r²SCAN on HSE06 geometries predicts that a defect pair of C substituting for O and Zr substituting for Hf (CO–ZrHf) in baddeleyite-type HfO$_{2}$ (charge +1, spin 1/2, on the O site with 3 Hf at a mean 2.08 Å, about C1 symmetry, nucleus: O with 1 C at 1.45 Å, 2 Hf at 2.21 Å and 1 Zr at 2.22 Å, 1.45 Å from the atom with the most spin) (remark: in a test radical the isotropic part was over 25% off the all-electron value) has an a$_{iso}$(¹⁷O) of -22.0 MHz and a uniaxial hyperfine constant b of the oxygen-17 nucleus (A∥ = a + 2b) of -11.4 MHz.
HSE06 predicts that a defect pair of Ca substituting for Ga and Mg substituting for Ga (CaGa–MgGa) in wurtzite GaN in P6$_{3}$mc, hexagonal (charge -1, spin 1/2, about Cs symmetry, nucleus: Ga with 4 N at 1.90 to 1.97 Å, 3.43 Å from the atom with the most spin, mean of 2 alike) (remark: the isotropic part lacks core polarization) has a ⁶⁹Ga isotropic hyperfine coupling of -3.09 MHz and a ⁶⁹Ga anisotropic hyperfine parameter b (A∥ = a + 2b) of 0.43 MHz.
r²SCAN on HSE06 geometries predicts that a defect pair of C substituting for O and Ga substituting for Hf (CO–GaHf) in Hf1 O4 Zr1 in Pc, monoclinic (polar o-phase, (001) planes stacked Hf/Zr/Hf/Zr, q = 0, spin state S = 1/2, O site with a first shell of 2 Hf + 1 Zr at d$_{avg}$ = 2.11 Å, local symmetry ~C1) (remark: this charge is never the stable one) has a combined contribution of all carbon atoms to the net spin magnetisation of 0.76 electrons, a combined contribution of all gallium atoms to the net spin magnetisation of 0.01 electrons, a combined contribution of all hafnium atoms to the net spin magnetisation of 0.01 electrons, a combined contribution of all oxygen atoms to the net spin magnetisation of 0.21 electrons and a combined contribution of all zirconium atoms to the net spin magnetisation of 0.01 electrons.
r²SCAN gives P-site O impurity at the Lomer edge dislocation with In core in In1 P1 in F$\bar{4}$3m, cubic (Burgers vector 1/2⟨110⟩, line along ⟨110⟩, glide plane (001), core structure: 5/7 ring, one defect per 16.7 Å of line) (remark: this method missed its lab check in Si; includes the potential of a charged line, which depends on the cell; the crystal between the cell's cores is strongly sheared) a dislocation binding energy of the defect with charge +1, positive if attractive of 1.62 eV.
r²SCAN+rVV10 gives Hf1 S2 in P$\bar{3}$m1, trigonal (1T, uniaxial stress, tensile along [0001], other stress components fully relaxed) a length of the most stretched Hf–S bond at 10% tensile strain of 2.542 Å, a length of the most stretched Hf–S bond at 12.5% tensile strain of 2.542 Å and a length of the most stretched Hf–S bond at 15% tensile strain of 2.542 Å.
PW6B95-D3(BJ)//ωB97X-D3(BJ) predicts that the gas-phase reaction Ru(C2H5)Cp(CO)2 + SiCl(OSiH3)3 → Ru(C2H5)Cl(CO)2 + Si(OSiH3)3(cyclo[CHCHCHCHCH]) (second reactant: a molecular model of a chloride; surface modeled: silica) (remark: not checked against measurements) has a ΔH‡ (298 K, singlet path, vs. separated reactants) of 185.8 kJ mol⁻¹.
rev-vdW-DF2 gives I atom transfer from adsorbed SiIOH to the Si-terminated Mo$_{5}$Si$_{3}$(110) surface, leaving SiOH* (remark: not checked against measurements) a Δ$_{r}$E for separately adsorbed species of -0.65 eV.
DD-r²SCAN gives a defect pair of Ge substituting for Si and Mg substituting for Si (GeSi–MgSi) in quartz (SiO$_{2}$) in P3$_{2}$21, trigonal (energetically preferred configuration in each charge state) (remark: the supercell may bias an open shell's anisotropy; not checked against measurements) a lowest eigenvalue of the elastic dipole tensor in charge state -1, with the Fermi level at the VBM (positive for lattice expansion) of 0.6 eV, an elastic dipole tensor, middle principal component, q = -1, E$_{F}$ at VBM, positive if the defect expands the lattice of 2.7 eV and a maximum eigenvalue of the elastic dipole tensor P$_{ij}$ for q = -1 and E$_{F}$ = E$_{VBM}$ (positive = expansive) of 8.6 eV.
r²SCAN+rVV10 gives the etch step (*Ge)SiCl3 + Cl(g) → *Ge• + SiCl4(g) (Cl• breaking the last Si-Ge back bond, from the Si side) on Ge(111) with one H on each top Ge atom (1.25 nm² supercell) (remark: this method missed its lab check on barriers; no saddle was found; semilocal DFT tends to lower or remove radicals' barriers) an E$_{TS}$ − E$_{IS}$ of 0.00 eV.
PBE0-D3(BJ)//ωB97X-D3(BJ) predicts that the protonolysis reaction CrO$_{2}$Cl$_{2}$(g) + H$_{2}$O$_{2}$(g) → CrO$_{2}$(OOH)Cl(g) + HCl(g) (remark: the same calculation in ωB97M-V missed its lab check on activation energies) has a ΔH‡ (298 K, singlet path, vs. separated reactants) of 66.5 kJ mol⁻¹.
ωB97M-V//r²SCAN+rVV10 with a CCSD(T) cluster correction gives the reaction N-H* + N-Si(SiCl3)Cl2* → (N)2Si(SiCl3)Cl* + HCl (later ligand exchange; following N-H* + Si2Cl6 → N-Si(SiCl3)Cl2* + HCl; the grafted Si is bonded to one NH of the surface; SiCl3 = trichlorosilyl) on β-Si$_{3}$N$_{4}$(0001) with mixed NH$_{2}$ (6.0 per nm²) and NH (6.0 per nm²) termination (1.50 nm² supercell) (remark: r2SCAN+rVV10 missed its lab check on barriers; may be largely strain; other bonds change too; the saddle may be that of another motion) a back-reaction barrier (largest minimum-to-saddle climb) of 0.78 eV.
r²SCAN with HSE06 band edges gives vanadium substituting for Ce in ceria (CeO$_{2}$) (remark: this method missed its lab check on levels) an E$_{ZPL}$ (electron capture, initial charge +2) of 3.04 eV, an E$_{rel}$ (e⁻ capture at q = +2) of 0.65 eV, a mean phonon energy E$_{ph}$ for capture of an electron by the +2 charge state of 49 meV, a lower bound on the Huang–Rhys factor S for electron capture in charge state +2 of 13.2, a configuration-coordinate crossing-point barrier for electron capture by the +2 charge state of 2.22 eV and an emission bandwidth at 300 K for electron capture by a center of charge +2 of 0.49 eV.